| Crystal | Space group | Theory | Result |
|---|---|---|---|
| Mg₄N₄Ti | Cmcm, #63 | an optimally tuned hybrid (PBE-based) | computed smallest vertical gap minus fundamental gap at the optimally tuned hybrid level 0.02 eV; short-range HFX fraction α_SR (tuned) 20.1 %; spread Ω of the Wannier function used in the optimal tuning 1.56 Å² |
| AlIn₂N₃ | Cmc2₁, #36 | an optimally tuned hybrid (PBE-based, with a spin-orbit correction) | computed smallest vertical gap minus fundamental gap at the optimally tuned hybrid level 0.00 eV |